Simulation summary

r2SCAN run on B₂Ir₃Mg (P6/mmm, No. 191) finished: interband imaginary permittivity ε″ at 3 eV = 14, interband imaginary permittivity ε″ at 5 eV = 11
r2SCAN run on LaPdAl3 (Pnma) finished: interband imaginary permittivity ε″ at 0.5 eV = 59, interband imaginary permittivity ε″ at 0.75 eV = 41, interband imaginary permittivity ε″ at 1 eV = 30, interband imaginary permittivity ε″ at 1.25 eV = 22, interband imaginary permittivity ε″ at 1.5 eV = 24, interband imaginary permittivity ε″ at 2 eV = 20
r2SCAN run on BaCaPtSr₂ (P4/mmm, No. 123) finished: interband imaginary permittivity ε″ at 3 eV = 4.3, interband imaginary permittivity ε″ at 5 eV = 2.4
r2SCAN run on Sc3PtSn3 (C2/m) finished: interband imaginary permittivity ε″ at 3 eV = 14, interband imaginary permittivity ε″ at 5 eV = 10
r2SCAN run on ReZn₃Zr₄ (P4/mmm, No. 123) finished: interband imaginary permittivity ε″ at 3 eV = 19, interband imaginary permittivity ε″ at 5 eV = 9.8
r2SCAN run on CoNiSi₄Y₂ (Amm2, No. 38) finished: interband imaginary permittivity ε″ at 3 eV = 13, interband imaginary permittivity ε″ at 5 eV = 9.8
r2SCAN run on Ga₃Sn₂ (R-3m, No. 166) finished: interband imaginary permittivity ε″ at 3 eV = 4.2, interband imaginary permittivity ε″ at 5 eV = 2.6
r2SCAN run on Ba4Pd3 (R-3m) finished: interband imaginary permittivity ε″ at 3 eV = 9.5, interband imaginary permittivity ε″ at 5 eV = 4.5
r2SCAN run on Al₂Au₃Cu (Imma, No. 74) finished: interband imaginary permittivity ε″ at 0.5 eV = 60, interband imaginary permittivity ε″ at 0.75 eV = 32, interband imaginary permittivity ε″ at 1 eV = 21, interband imaginary permittivity ε″ at 1.25 eV = 18, interband imaginary permittivity ε″ at 1.5 eV = 19, interband imaginary permittivity ε″ at 2 eV = 20
r2SCAN run on ZrNbCr4 (F-43m) finished: interband imaginary permittivity ε″ at 0.5 eV = 17, interband imaginary permittivity ε″ at 0.75 eV = 30, interband imaginary permittivity ε″ at 1 eV = 34, interband imaginary permittivity ε″ at 1.25 eV = 40, interband imaginary permittivity ε″ at 1.5 eV = 46, interband imaginary permittivity ε″ at 2 eV = 48
r²SCAN+rVV10 run on As₃In₂Sn (Imm2, No. 44) finished: interband imaginary permittivity ε″ at 0.5 eV = 2.8, interband imaginary permittivity ε″ at 0.75 eV = 4.3, interband imaginary permittivity ε″ at 1 eV = 10, interband imaginary permittivity ε″ at 1.25 eV = 2.7, interband imaginary permittivity ε″ at 1.5 eV = 2.0, interband imaginary permittivity ε″ at 2 eV = 6.1
r2SCAN run on Ru2Al9 (P21/c) finished: interband imaginary permittivity ε″ at 0.5 eV = 61, interband imaginary permittivity ε″ at 0.75 eV = 34, interband imaginary permittivity ε″ at 1 eV = 29, interband imaginary permittivity ε″ at 1.25 eV = 24, interband imaginary permittivity ε″ at 1.5 eV = 22, interband imaginary permittivity ε″ at 2 eV = 21
r2SCAN run on Ga₂MgRh₃ (P6/mmm, No. 191) finished: interband imaginary permittivity ε″ at 0.5 eV = 51, interband imaginary permittivity ε″ at 0.75 eV = 61, interband imaginary permittivity ε″ at 1 eV = 40, interband imaginary permittivity ε″ at 1.25 eV = 38, interband imaginary permittivity ε″ at 1.5 eV = 23, interband imaginary permittivity ε″ at 2 eV = 14
r2SCAN run on Yb3AuIn3Ge2 (P-62m) finished: interband imaginary permittivity ε″ at 3 eV = 19, interband imaginary permittivity ε″ at 5 eV = 5.2
r2SCAN run on TiNiGe2 (P4/nmm) finished: interband imaginary permittivity ε″ at 0.5 eV = 68, interband imaginary permittivity ε″ at 0.75 eV = 42, interband imaginary permittivity ε″ at 1 eV = 38, interband imaginary permittivity ε″ at 1.25 eV = 33, interband imaginary permittivity ε″ at 1.5 eV = 29, interband imaginary permittivity ε″ at 2 eV = 23
r2SCAN run on LaCuAu (P-6m2) finished: interband imaginary permittivity ε″ at 0.5 eV = 58, interband imaginary permittivity ε″ at 0.75 eV = 52, interband imaginary permittivity ε″ at 1 eV = 44, interband imaginary permittivity ε″ at 1.25 eV = 39, interband imaginary permittivity ε″ at 1.5 eV = 19, interband imaginary permittivity ε″ at 2 eV = 6.1
r2SCAN run on AuPd₂Sr (R-3m, No. 166) finished: interband imaginary permittivity ε″ at 0.5 eV = 36, interband imaginary permittivity ε″ at 0.75 eV = 25, interband imaginary permittivity ε″ at 1 eV = 23, interband imaginary permittivity ε″ at 1.25 eV = 32, interband imaginary permittivity ε″ at 1.5 eV = 29, interband imaginary permittivity ε″ at 2 eV = 21
r2SCAN run on C₃Ti₂Zr (P-3m1, No. 164) finished: interband imaginary permittivity ε″ at 3 eV = 15, interband imaginary permittivity ε″ at 5 eV = 11
r2SCAN run on Co₂FeNi₉ (P4/mmm, No. 123) finished: interband imaginary permittivity ε″ at 3 eV = 14, interband imaginary permittivity ε″ at 5 eV = 4.1
r2SCAN run on Ca2Pd12Si7 (P-3) finished: interband imaginary permittivity ε″ at 0.5 eV = 68, interband imaginary permittivity ε″ at 0.75 eV = 58, interband imaginary permittivity ε″ at 1 eV = 47, interband imaginary permittivity ε″ at 1.25 eV = 35, interband imaginary permittivity ε″ at 1.5 eV = 23, interband imaginary permittivity ε″ at 2 eV = 16
r2SCAN run on AlCa₃Pt₃ (Cmcm, No. 63) finished: interband imaginary permittivity ε″ at 0.5 eV = 74, interband imaginary permittivity ε″ at 0.75 eV = 50, interband imaginary permittivity ε″ at 1 eV = 31, interband imaginary permittivity ε″ at 1.25 eV = 21, interband imaginary permittivity ε″ at 1.5 eV = 14, interband imaginary permittivity ε″ at 2 eV = 6.6
r2SCAN run on Ca₃CrN₃ (P6₃/m, No. 176) finished: interband imaginary permittivity ε″ at 3 eV = 2.4, interband imaginary permittivity ε″ at 5 eV = 7.5
r2SCAN run on YIn2 (P6/mmm) finished: interband imaginary permittivity ε″ at 3 eV = 17, interband imaginary permittivity ε″ at 5 eV = 5.9
r2SCAN run on Ag₂Ca₂In (Immm, No. 71) finished: interband imaginary permittivity ε″ at 3 eV = 3.5, interband imaginary permittivity ε″ at 5 eV = 4.2
r2SCAN run on Ge₄La₂NiPt₃ (P-4m2, No. 115) finished: interband imaginary permittivity ε″ at 3 eV = 8.6, interband imaginary permittivity ε″ at 5 eV = 7.8
r2SCAN run on Bi₄CaTi₃ (Fmmm, No. 69) finished: interband imaginary permittivity ε″ at 3 eV = 14, interband imaginary permittivity ε″ at 5 eV = 10
r2SCAN run on YPd2Zn3 (P6/mmm) finished: interband imaginary permittivity ε″ at 0.5 eV = 55, interband imaginary permittivity ε″ at 0.75 eV = 31, interband imaginary permittivity ε″ at 1 eV = 27, interband imaginary permittivity ε″ at 1.25 eV = 23, interband imaginary permittivity ε″ at 1.5 eV = 13, interband imaginary permittivity ε″ at 2 eV = 7.8
r²SCAN+rVV10 run on Cs3YTh2S6 (C2/m) finished: interband imaginary permittivity ε″ at 3 eV = 0.38, interband imaginary permittivity ε″ at 5 eV = 5.6
r2SCAN run on B₁₂Lu (Fm-3m, No. 225) finished: interband imaginary permittivity ε″ at 0.5 eV = 6.7, interband imaginary permittivity ε″ at 0.75 eV = 6.4, interband imaginary permittivity ε″ at 1 eV = 5.9, interband imaginary permittivity ε″ at 1.25 eV = 2.4, interband imaginary permittivity ε″ at 1.5 eV = 1.3, interband imaginary permittivity ε″ at 2 eV = 4.9
r2SCAN run on NiRhZn (P-3m1) finished: interband imaginary permittivity ε″ at 0.5 eV = 47, interband imaginary permittivity ε″ at 0.75 eV = 58, interband imaginary permittivity ε″ at 1 eV = 52, interband imaginary permittivity ε″ at 1.25 eV = 44, interband imaginary permittivity ε″ at 1.5 eV = 37, interband imaginary permittivity ε″ at 2 eV = 28
r2SCAN run on AuCaPt (Imma, No. 74) finished: interband imaginary permittivity ε″ at 0.5 eV = 46, interband imaginary permittivity ε″ at 0.75 eV = 54, interband imaginary permittivity ε″ at 1 eV = 59, interband imaginary permittivity ε″ at 1.25 eV = 34, interband imaginary permittivity ε″ at 1.5 eV = 26, interband imaginary permittivity ε″ at 2 eV = 16
r2SCAN run on CoMo₄V₅ (P4/mmm, No. 123) finished: interband imaginary permittivity ε″ at 0.5 eV = 123, interband imaginary permittivity ε″ at 0.75 eV = 57, interband imaginary permittivity ε″ at 1 eV = 54, interband imaginary permittivity ε″ at 1.25 eV = 41, interband imaginary permittivity ε″ at 1.5 eV = 31, interband imaginary permittivity ε″ at 2 eV = 28